First-principles data

r2SCAN+rVV10 gives TlCl4 (space group C2/m) a hole effective mass at 2° from [10−1] of 4.3 m₀, a hole effective mass at 19° from [101] of 19 m₀ and a hole effective mass along [010] of 29 m₀.